1. orthorhombic PtSi(0 1 0) surface in Pnma, 7.2 Å film: CHGNet 0.3.0 (machine-learned potential) surface energy 0.72 J/m2
2. monoclinic NiFe(1 0 0) surface in C2/m, 16.5 Å film: GGA-PBE surface energy 1.94 J/m2
3. orthorhombic TiTaCo2Si2(1 0 0) surface in Pmn2_1, 7.3 Å film: GGA-PBE (remark: doubtful: it includes the strain energy of another functional's geometry) surface energy 2.84 J/m2
4. TaAl in P-6m2, (11-20) surface, 8.8 Å film: GGA-PBE surface energy 2.10 J/m2
5. monoclinic Al4GeO8(0 0 1) surface in C2/m, 15.1 Å film: MACE-MPA-0 (machine-learned potential) surface energy 1.27 J/m2
6. δ-TiH2 in Fm-3m, (110) surface, 10.9 Å film: r²SCAN surface energy 1.73 J/m2
7. wurtzite ZnO(10-10) surface in P6_3mc, 5.7 Å film: PBE+D4 (remark: doubtful: it includes the strain energy of another functional's geometry) surface energy 1.03 J/m2
8. CoPd in P-6m2, (11-20) surface, 5.3 Å film: GGA-PBEsol surface energy 2.13 J/m2
9. orthorhombic CoNiSi2(0 1 0) surface in Pmn2_1, 10.3 Å film: r²SCAN surface energy 2.85 J/m2
10. B2 ScAg(1 1 0) surface in Pm-3m, 12.2 Å film: GGA-PBE surface energy 1.13 J/m2
11. η-AuSn4(0 0 1) surface in Ccce, 6.5 Å film: GGA-PBEsol surface energy 0.58 J/m2
12. orthorhombic LaGaO3 in Pnma, (001) surface, 8.3 Å film: MACE-MPA-0 (machine-learned potential) surface energy 1.02 J/m2
13. tetragonal NbGe2(0 0 1) surface in I4/mmm, 17.0 Å film: GGA-PBEsol surface energy 1.38 J/m2
14. monoclinic Ge2Sc2Se2Te3(0 1 0) surface in Cm, 5.7 Å film: GGA-PBE (remark: doubtful: it includes the strain energy of another functional's geometry) surface energy 0.12 J/m2
15. rhombohedral ordered Ge0.5Sn0.5S0.5Te0.5(11-20) surface in R3m, 8.3 Å film: SCAN (remark: doubtful: it includes the strain energy of another functional's geometry) surface energy 0.23 J/m2
16. sylvite (KCl), (0 0 1) face, 9.4 Å film: GGA-PBEsol surface energy 0.13 J/m2 [expt.: surface energy 0.11 J/m² ((001) face, extrapolated to 0 K, cleavage or contact angle)]
17. tetragonal Ni2Cu(1 0 0) surface in I4/mmm, 3.7 Å film: EAM (force field) surface energy 3.08 J/m2
18. Ru2PSb in Pmn21, (010) surface, 6.5 Å film: PET-OMAD-S (machine-learned potential) surface energy 1.37 J/m2
19. monoclinic Ti5Te2Se2(1 1 0) surface in C2/m, 6.7 Å film: GGA-PBEsol surface energy 1.42 J/m2
20. monoclinic Pb6SSe5(0 1 0) surface in C2/m, 6.6 Å film: GGA-PBE surface energy 0.49 J/m2
21. trigonal ordered In0.5Al0.5N(11-20) surface in P3m1, 6.6 Å film: MACE-MPA-0 (machine-learned potential) surface energy 1.32 J/m2
22. trigonal Cd2MgSeTe2(11-20) surface in P3m1, 9.1 Å film: GGA-PBEsol (remark: doubtful: it includes the strain energy of another functional's geometry) surface energy 0.29 J/m2
23. tetragonal CoRuAl2(1 1 0) surface in P4/mmm, 8.2 Å film: SevenNet-0 (machine-learned potential) surface energy 2.31 J/m2
24. orthorhombic VCoSi(0 1 0) surface in Pnma, 3.5 Å film: MACE-MPA-0 (machine-learned potential) surface energy 2.35 J/m2